First-principles data

formula & system & functional & remark & κ$_L$ (300 K, defect mass perturbation only) [W/(m K)] \\
\hline
4H-silicon carbide & Ni on the Si site (Ni$_{\mathrm{Si}}$), 4H, Si(h) site, charge state -2, 2 unpaired electrons, free-carrier scattering neglected, defect concentration 1×10²⁰ cm⁻³, directionally averaged & PBEsol (partly with r2SCAN force constants) + T-matrix and Boltzmann transport & the same calculation in r2SCAN missed its lab check on dopants that give free carriers; leaves out scattering by the defect's spin or reorientation; from a small supercell, whose images affect the defect strongly; the force constants are rough; sensitive to a small gap between the defect's levels & 265 \\